DFT results

Q: What does PBEsol give for orthorhombic YScSb$_2$ (yttrium scandium antimonide) (space group Pmmn, no. 59)?
A: The bulk modulus is 69 GPa.